Relaxed structures from a DFT study of Mn at the Σ13 (510)[001] symmetric tilt grain boundary in bcc Mo

They can include metastable forms and reference structures, such as a clean host or a free molecule. Learned potentials proposed many of the starting structures, and made any amorphous part.

A periodic cell (1 Mn and 125 Mo atoms, net moment 3.2 μB), relaxed in r2SCAN with the first 18 atoms held:
126
Lattice="4.7262 8.0329 0 -4.7262 8.0329 0 0 0 26.3832" pbc="T T T"
Mo -3.151 6.823 0
Mo 0 6.823 0
Mo 3.151 6.823 0
Mo -3.151 9.971 0
Mo 0 9.97 0
Mo 3.151 9.97 0
Mo 0 3.778 1.269
Mo -1.575 11.81 1.269
Mo 1.575 11.81 1.269
Mo 0 0.577 1.606
Mo -1.575 8.61 1.606
Mo 1.575 8.61 1.606
Mo 0 0.577 24.777
Mo -1.575 8.61 24.777
Mo 1.575 8.61 24.777
Mo 0 3.778 25.114
Mo -1.575 11.81 25.114
Mo 1.575 11.81 25.114
Mo -1.577 5.63 2.194
Mo 1.575 5.629 2.197
Mo 0 13.663 2.194
Mo -3.152 10.493 2.976
Mo -0.001 10.494 2.979
Mo 3.15 10.494 2.979
Mo -3.152 7.409 3.457
Mo -0.001 7.409 3.456
Mo 3.149 7.409 3.456
Mo -0.002 4.346 4.173
Mo -1.577 12.379 4.173
Mo 1.574 12.38 4.174
Mo -0.002 1.224 4.744
Mo -1.576 9.257 4.744
Mo 1.574 9.258 4.74
Mo -1.577 6.18 5.333
Mo 1.573 6.184 5.337
Mo -0.002 14.213 5.332
Mo -1.579 3.084 5.996
Mo 1.572 3.088 5.99
Mo -0.003 11.116 5.996
Mo -3.154 8.034 6.601
Mo -0.002 8.029 6.593
Mo 3.147 8.03 6.593
Mo -0.005 4.946 7.203
Mo -1.577 12.979 7.203
Mo 1.572 12.98 7.207
Mo -0.002 1.854 7.865
Mo -1.583 9.887 7.865
Mo 1.571 9.879 7.862
Mo -1.581 6.811 8.451
Mo 1.571 6.803 8.469
Mo -0.003 14.844 8.451
Mo -1.583 3.689 9.027
Mo 1.571 3.683 9.023
Mo -0.002 11.721 9.027
Mo -3.155 8.653 9.741
Mo -0.013 8.669 9.715
Mo 3.155 8.669 9.715
Mo -3.157 5.565 10.219
Mo -0.015 5.579 10.212
Mo 3.153 5.579 10.213
Mo -0.007 2.405 11
Mo -1.585 10.438 11
Mo 1.567 10.382 11.03
Mo -1.549 7.461 11.582
Mn 1.574 7.515 11.588
Mo -0.029 15.494 11.582
Mo -1.59 4.248 11.925
Mo 1.564 4.295 11.904
Mo -0.01 12.281 11.924
Mo -3.149 6.11 13.183
Mo -0.011 6.103 13.2
Mo 3.165 6.102 13.199
Mo -3.152 9.262 13.197
Mo -0.003 9.284 13.242
Mo 3.153 9.284 13.242
Mo 1.59 4.263 14.439
Mo 0.019 12.286 14.45
Mo -1.564 4.253 14.45
Mo -1.571 7.455 14.796
Mo 1.582 7.464 14.765
Mo 0.009 15.487 14.796
Mo 0.015 2.41 15.386
Mo -1.569 10.444 15.386
Mo 1.586 10.44 15.4
Mo -3.143 5.575 16.165
Mo 0.008 5.57 16.162
Mo 3.159 5.57 16.162
Mo -3.144 8.657 16.643
Mo 0.008 8.655 16.643
Mo 3.156 8.656 16.643
Mo -1.567 3.688 17.359
Mo 1.582 3.687 17.357
Mo 0.005 11.72 17.359
Mo -1.569 6.81 17.93
Mo 1.581 6.812 17.919
Mo 0.005 14.842 17.93
Mo 0.005 1.852 18.521
Mo -1.571 9.885 18.521
Mo 1.58 9.884 18.524
Mo 0.005 4.949 19.177
Mo -1.571 12.982 19.177
Mo 1.581 12.981 19.178
Mo -3.146 8.033 19.785
Mo 0.005 8.033 19.785
Mo 3.155 8.033 19.786
Mo -1.57 3.085 20.392
Mo 1.581 3.085 20.392
Mo 0.005 11.118 20.391
Mo 1.58 6.182 21.048
Mo -1.571 6.181 21.051
Mo 0.005 14.214 21.051
Mo 0.004 1.223 21.641
Mo -1.571 9.255 21.641
Mo 1.579 9.256 21.642
Mo 0.004 4.347 22.21
Mo -1.572 12.38 22.21
Mo 1.579 12.38 22.21
Mo -3.148 7.411 22.927
Mo 0.003 7.41 22.928
Mo 3.153 7.41 22.928
Mo -3.148 10.493 23.406
Mo 0.002 10.493 23.405
Mo 3.154 10.494 23.406
Mo -1.575 5.63 24.189
Mo 1.577 5.63 24.187
Mo 0.001 13.663 24.188

A slab (1 Mn and 125 Mo atoms, net moment 4 μB), relaxed in r2SCAN with the first 18 atoms held:
126
Lattice="4.7262 8.0329 0 -4.7262 8.0329 0 0 0 38.15" pbc="T T F"
Mo -0.001 0.581 16.855
Mo -1.576 8.614 16.855
Mo 1.574 8.614 16.855
Mo -0.001 3.778 17.191
Mo -1.576 11.811 17.191
Mo 1.574 11.811 17.191
Mo -3.152 6.834 18.464
Mo -0.001 6.834 18.464
Mo 3.15 6.834 18.464
Mo -3.152 9.975 18.459
Mo -0.001 9.975 18.459
Mo 3.15 9.975 18.459
Mo -0.001 3.777 19.731
Mo -1.576 11.81 19.731
Mo 1.574 11.81 19.731
Mo -0.001 0.579 20.065
Mo -1.576 8.612 20.065
Mo 1.574 8.612 20.065
Mn 1.575 4.314 6.305
Mo -1.533 4.225 6.514
Mo -0.044 12.258 6.514
Mo 1.574 7.349 7.114
Mo -1.605 7.431 7.115
Mo 0.028 15.463 7.115
Mo 1.575 10.571 7.53
Mo -0.045 2.491 7.578
Mo -1.532 10.524 7.578
Mo -3.152 5.572 8.098
Mo -0.014 5.595 8.135
Mo 3.163 5.595 8.135
Mo -3.152 8.638 8.736
Mo 0.008 8.641 8.742
Mo 3.141 8.641 8.742
Mo 1.575 3.697 9.349
Mo -1.577 3.694 9.409
Mo 0 11.727 9.409
Mo -1.578 6.798 10.048
Mo 0.001 14.831 10.048
Mo 1.575 6.785 10.064
Mo -0.002 1.847 10.629
Mo -1.575 9.88 10.629
Mo 1.575 9.876 10.62
Mo 0.004 4.947 11.226
Mo -1.581 12.98 11.226
Mo 1.575 12.985 11.224
Mo -3.152 8.034 11.879
Mo 0 8.029 11.867
Mo 3.149 8.029 11.867
Mo 1.575 3.094 12.449
Mo -1.576 3.088 12.464
Mo -0.001 11.121 12.464
Mo -1.575 6.18 13.134
Mo 1.575 6.18 13.146
Mo -0.002 14.213 13.134
Mo -0.001 1.226 13.723
Mo -1.576 9.259 13.723
Mo 1.575 9.261 13.721
Mo 0 4.349 14.279
Mo -1.577 12.382 14.279
Mo 1.575 12.383 14.281
Mo -3.152 7.413 15.015
Mo -0.001 7.411 15.004
Mo 3.15 7.411 15.004
Mo -3.152 10.498 15.476
Mo -0.001 10.496 15.479
Mo 3.15 10.496 15.479
Mo -1.576 5.632 16.265
Mo 1.575 5.632 16.274
Mo -0.001 13.665 16.264
Mo -1.576 5.631 20.656
Mo 1.575 5.63 20.657
Mo -0.001 13.664 20.657
Mo -3.152 10.499 21.437
Mo -0.001 10.5 21.437
Mo 3.15 10.5 21.437
Mo -3.152 7.412 21.91
Mo -0.001 7.412 21.91
Mo 3.15 7.412 21.91
Mo -0.001 4.35 22.64
Mo -1.576 12.383 22.64
Mo 1.575 12.383 22.64
Mo -0.001 1.228 23.199
Mo -1.576 9.261 23.199
Mo 1.575 9.262 23.199
Mo -1.576 6.186 23.797
Mo 1.575 6.186 23.797
Mo -0.001 14.219 23.797
Mo -1.576 3.099 24.465
Mo 1.575 3.099 24.465
Mo -0.001 11.132 24.465
Mo -3.152 8.031 25.034
Mo -0.001 8.031 25.034
Mo 3.15 8.031 25.034
Mo -0.001 4.95 25.68
Mo -1.576 12.983 25.68
Mo 1.575 12.983 25.68
Mo -0.001 1.858 26.3
Mo -1.576 9.891 26.3
Mo 1.575 9.891 26.3
Mo -1.576 6.801 26.915
Mo 1.575 6.801 26.915
Mo -0.001 14.834 26.915
Mo -1.576 3.704 27.545
Mo 1.575 3.704 27.545
Mo -0.001 11.737 27.545
Mo -3.151 8.654 28.105
Mo -0.001 8.654 28.105
Mo 3.15 8.654 28.105
Mo -3.152 5.549 28.745
Mo -0.001 5.549 28.745
Mo 3.15 5.549 28.745
Mo -0.001 2.459 29.432
Mo -1.576 10.492 29.432
Mo 1.575 10.492 29.432
Mo -1.576 7.437 30.032
Mo 1.575 7.437 30.032
Mo -0.001 15.47 30.032
Mo -1.576 4.393 30.625
Mo 1.575 4.393 30.625
Mo -0.001 12.426 30.626
Mo -0.001 9.247 31.053
Mo -3.149 9.252 31.053
Mo 3.149 9.254 31.052
Mo -3.151 6.087 31.65
Mo -0.001 6.089 31.649
Mo 3.15 6.086 31.65

A slab (1 Mn and 125 Mo atoms, net moment 4.2 μB), relaxed in r2SCAN with the first 18 atoms held:
126
Lattice="4.7262 8.0329 0 -4.7262 8.0329 0 0 0 38.15" pbc="T T F"
Mo -0.001 0.581 16.855
Mo -1.576 8.614 16.855
Mo 1.574 8.614 16.855
Mo -0.001 3.778 17.191
Mo -1.576 11.811 17.191
Mo 1.574 11.811 17.191
Mo -3.152 6.834 18.464
Mo -0.001 6.834 18.464
Mo 3.15 6.834 18.464
Mo -3.152 9.975 18.459
Mo -0.001 9.975 18.459
Mo 3.15 9.975 18.459
Mo -0.001 3.777 19.731
Mo -1.576 11.81 19.731
Mo 1.574 11.81 19.731
Mo -0.001 0.579 20.065
Mo -1.576 8.612 20.065
Mo 1.574 8.612 20.065
Mo -1.577 4.217 6.504
Mo 1.574 4.22 6.505
Mo -0.002 12.25 6.504
Mo -1.576 7.397 7.108
Mo 1.573 7.389 7.107
Mo -0.005 15.429 7.107
Mo -0.002 2.526 7.527
Mo -1.577 10.559 7.527
Mo 1.574 10.559 7.526
Mo -3.153 5.577 8.117
Mo -0.002 5.577 8.118
Mo 3.149 5.577 8.119
Mo -3.152 8.632 8.733
Mo -0.002 8.632 8.733
Mo 3.149 8.632 8.733
Mo -1.578 3.689 9.406
Mo 1.573 3.689 9.406
Mo -0.002 11.723 9.406
Mo -1.577 6.793 10.053
Mo 1.574 6.793 10.054
Mo -0.002 14.826 10.053
Mo -0.002 1.839 10.616
Mo -1.577 9.872 10.616
Mo 1.574 9.872 10.616
Mo -0.002 4.946 11.225
Mo -1.577 12.979 11.225
Mo 1.574 12.979 11.225
Mo -3.152 8.028 11.87
Mo -0.001 8.028 11.87
Mo 3.149 8.028 11.87
Mo -1.577 3.087 12.463
Mo 1.574 3.087 12.464
Mo -0.001 11.12 12.463
Mo -1.577 6.179 13.14
Mo 1.574 6.18 13.14
Mo -0.001 14.212 13.14
Mo -0.001 1.227 13.718
Mo -1.577 9.26 13.718
Mo 1.574 9.26 13.719
Mo -0.001 4.349 14.279
Mo -1.577 12.382 14.279
Mo 1.574 12.382 14.279
Mo -3.152 7.411 15.007
Mo -0.001 7.412 15.007
Mo 3.149 7.412 15.007
Mo -3.152 10.495 15.479
Mo -0.001 10.495 15.478
Mo 3.149 10.495 15.478
Mo -1.577 5.632 16.269
Mo 1.574 5.632 16.269
Mo -0.001 13.665 16.269
Mo -1.576 5.63 20.655
Mo 1.574 5.63 20.655
Mo -0.002 13.664 20.655
Mo -3.152 10.497 21.433
Mo -0.002 10.498 21.439
Mo 3.151 10.498 21.439
Mo -3.152 7.412 21.915
Mo -0.001 7.411 21.908
Mo 3.15 7.411 21.908
Mo -0.001 4.351 22.643
Mo -1.577 12.383 22.643
Mo 1.574 12.383 22.634
Mo 0 1.227 23.198
Mo -1.577 9.26 23.198
Mo 1.574 9.26 23.196
Mo -1.577 6.184 23.793
Mo 1.574 6.186 23.795
Mo 0 14.217 23.793
Mo -1.575 3.096 24.467
Mo 1.574 3.097 24.455
Mo -0.003 11.129 24.467
Mo -0.002 8.029 25.034
Mo 3.151 8.029 25.034
Mo -3.152 8.038 25.056
Mo -0.001 4.948 25.685
Mo -1.577 12.981 25.686
Mo 1.574 12.987 25.668
Mo -0.001 1.853 26.295
Mo -1.577 9.886 26.295
Mo 1.574 9.889 26.299
Mo -1.578 6.799 26.905
Mo 1.574 6.804 26.916
Mo 0 14.832 26.905
Mo -1.582 3.702 27.539
Mo 1.574 3.697 27.538
Mo 0.005 11.735 27.539
Mo -0.003 8.651 28.109
Mo 3.152 8.651 28.109
Mo -3.152 8.655 28.164
Mo -3.152 5.541 28.733
Mo 0.002 5.553 28.741
Mo 3.147 5.553 28.741
Mo -0.022 2.475 29.409
Mo -1.555 10.508 29.41
Mo 1.574 10.476 29.446
Mo -1.564 7.423 30.012
Mo 1.574 7.422 30.043
Mo -0.014 15.456 30.012
Mo -1.582 4.39 30.614
Mo 1.574 4.353 30.63
Mo 0.004 12.423 30.614
Mo -0.081 9.275 31.041
Mo 3.23 9.275 31.041
Mn -3.152 9.302 31.307
Mo 0.021 6.066 31.631
Mo 3.127 6.067 31.631
Mo -3.152 6.151 31.614

A slab (1 Mn and 126 Mo atoms, net moment 3.7 μB), relaxed in r2SCAN with the first 18 atoms held:
127
Lattice="4.7262 8.0329 0 -4.7262 8.0329 0 0 0 38.15" pbc="T T F"
Mo -0.001 0.581 16.855
Mo -1.576 8.614 16.855
Mo 1.574 8.614 16.855
Mo -0.001 3.778 17.191
Mo -1.576 11.811 17.191
Mo 1.574 11.811 17.191
Mo -3.152 6.834 18.464
Mo -0.001 6.834 18.464
Mo 3.15 6.834 18.464
Mo -3.152 9.975 18.459
Mo -0.001 9.975 18.459
Mo 3.15 9.975 18.459
Mo -0.001 3.777 19.731
Mo -1.576 11.81 19.731
Mo 1.574 11.81 19.731
Mo -0.001 0.579 20.065
Mo -1.576 8.612 20.065
Mo 1.574 8.612 20.065
Mn -3.152 9.265 5.78
Mo 1.577 4.128 6.484
Mo -1.572 4.295 6.505
Mo -0.005 12.334 6.506
Mo -1.6 7.389 7.056
Mo 1.576 7.403 7.105
Mo 0.023 15.418 7.055
Mo -0.025 2.505 7.529
Mo -1.551 10.537 7.529
Mo 1.576 10.583 7.543
Mo -3.151 5.584 8.13
Mo 0.009 5.574 8.115
Mo 3.141 5.574 8.116
Mo -3.151 8.63 8.747
Mo 0.012 8.635 8.735
Mo 3.138 8.635 8.735
Mo -1.576 3.694 9.412
Mo 1.575 3.693 9.404
Mo 0.001 11.726 9.411
Mo -1.569 6.794 10.041
Mo -0.007 14.827 10.041
Mo 1.575 6.794 10.05
Mo -0.005 1.841 10.615
Mo -1.571 9.874 10.615
Mo 1.575 9.877 10.619
Mo 0.001 4.948 11.227
Mo -1.577 12.981 11.227
Mo 1.575 12.98 11.229
Mo -3.151 8.028 11.869
Mo 0 8.028 11.868
Mo 3.15 8.028 11.868
Mo -1.575 3.087 12.464
Mo 1.575 3.087 12.46
Mo -0.001 11.12 12.464
Mo -1.574 6.18 13.135
Mo 1.575 6.18 13.138
Mo -0.002 14.213 13.135
Mo 0 1.225 13.72
Mo -1.577 9.258 13.72
Mo 1.575 9.259 13.719
Mo -0.001 4.348 14.281
Mo -1.576 12.381 14.281
Mo 1.575 12.383 14.28
Mo -3.151 7.411 15.006
Mo -0.001 7.411 15.006
Mo 3.15 7.411 15.006
Mo -3.151 10.495 15.476
Mo -0.001 10.496 15.479
Mo 3.15 10.496 15.479
Mo -1.576 5.632 16.268
Mo 1.575 5.632 16.267
Mo -0.001 13.665 16.267
Mo -1.576 5.631 20.657
Mo 1.574 5.63 20.657
Mo -0.001 13.664 20.657
Mo -3.152 10.499 21.437
Mo -0.001 10.5 21.437
Mo 3.15 10.5 21.437
Mo -3.152 7.412 21.91
Mo -0.001 7.412 21.91
Mo 3.15 7.412 21.91
Mo -0.001 4.35 22.64
Mo -1.576 12.383 22.64
Mo 1.574 12.383 22.641
Mo -0.001 1.228 23.199
Mo -1.576 9.261 23.199
Mo 1.575 9.261 23.199
Mo -1.576 6.186 23.797
Mo 1.574 6.186 23.797
Mo -0.001 14.219 23.797
Mo -1.576 3.099 24.465
Mo 1.575 3.099 24.465
Mo -0.001 11.132 24.465
Mo -3.152 8.031 25.034
Mo -0.001 8.031 25.034
Mo 3.15 8.031 25.034
Mo -0.001 4.95 25.68
Mo -1.576 12.983 25.68
Mo 1.574 12.983 25.68
Mo -0.001 1.858 26.3
Mo -1.576 9.891 26.3
Mo 1.575 9.891 26.301
Mo -1.576 6.8 26.915
Mo 1.575 6.8 26.916
Mo -0.001 14.834 26.916
Mo -1.576 3.704 27.545
Mo 1.575 3.704 27.545
Mo -0.001 11.737 27.545
Mo -3.152 8.654 28.105
Mo -0.001 8.654 28.105
Mo 3.15 8.654 28.105
Mo -3.152 5.549 28.746
Mo -0.001 5.549 28.746
Mo 3.15 5.549 28.746
Mo -0.001 2.459 29.432
Mo -1.576 10.492 29.432
Mo 1.575 10.492 29.432
Mo -1.576 7.436 30.032
Mo 1.575 7.437 30.032
Mo -0.001 15.469 30.033
Mo -1.576 4.393 30.626
Mo 1.575 4.393 30.626
Mo -0.001 12.426 30.626
Mo -0.001 9.248 31.053
Mo -3.15 9.252 31.053
Mo 3.149 9.253 31.053
Mo -0.001 6.088 31.65
Mo -3.152 6.087 31.65
Mo 3.15 6.086 31.65
